At the DFT (r2SCAN) level, a Ga atom (bonded to 4 O; 3.98 Å from the defect) at interstitial H (charge -1; as H on metal; nearest metals Zn at 1.7 Å, In at 2.2 Å, In at 2.2 Å, Ga at 2.9 Å and In at 3.3 Å) in low-density amorphous InGaZnO4 (4.75 g/cm³) (remark: not checked against measurements; a learned potential made the glass; usually not the lowest form at this charge; includes a lasting rearrangement of the glass; without the cell's charged background, about 0.2 eV higher per unit of positive charge; with the core hole its sign may differ) shows a Ga 1s binding energy shift without final-state effects, relative to the Ga average in the defect-free film of 0.39 eV and an initial-state Ga 1s core-level binding energy shift relative to the same atom in the defect-free structure of 0.00 eV.